Computed values

formula	space group	system	functional	remark	result
K$_2$SCl$_6$	C2/m, monoclinic	Bi$_{\mathrm{S}}$, site fraction 1/4	DFT (PBEsol)	-	calculated widest gap near the Fermi level 1.639 eV; calculated gap between filled and empty levels 0.000 eV
MgZr$_3$Ir$_2$NiAlGa	Pm, monoclinic	-	TM	-	calculated band gap 0.00 eV
GaAl$_5$N$_5$P	R3, rhombohedral	C$_{\mathrm{N}}$ (site 2 of 3), site fraction 1/10	DFT (r2SCAN)	-	net spin moment of the cell 0.997 μB; largest spin moment on one atom 0.220 μB
MnTiF$_6$	Fm$\bar{3}$m, cubic	-	DFT (r2SCAN)	-	largest spin moment on one atom 4.404 μB
MgIn$_6$Sn$_2$(10$\bar{1}$0) surface	P$\bar{3}$m1, trigonal	9.0 Å thick layer	DFT (PBEsol)	doubtful	density of states within about 0.2 eV of the Fermi level 0.364 states/eV per atom
HgZnS$_2$	Pna2$_1$, orthorhombic	-	HISS	-	calculated smallest direct gap 2.160 eV
BaCaLa	P4/nmm, tetragonal	-	hybrid DFT (HSE06)	-	density of states within about 0.2 eV of the Fermi level 1.088 states/eV per atom
CuIn$_2$Bi$_2$	C2/c, monoclinic	In$_{\mathrm{i}}^{0}$, 30-site supercell, all Δμ = 0 relative to the elemental phases	optB88-vdW	doubtful: it includes the strain energy of another functional's geometry	formation energy 1.39 eV